crystal; symmetry; case; method; remark; highest-frequency Γ mode without LO–TO splitting [cm-1]
monoclinic BeZn2CdTe4; Pm; -; PBEsol; without LO-TO splitting; 438
cubic Pd3In; Pm-3m; under uniaxial strain of +1.6% in the [110] direction; HSE06; without LO-TO splitting; 195
cubic Sr3SbBr3; Pm-3m; -; PBEsol; without LO-TO splitting; 163
monoclinic ordered In0.2Ga0.4Al0.4Sb; Cm; -; PBEsol; without LO-TO splitting; 312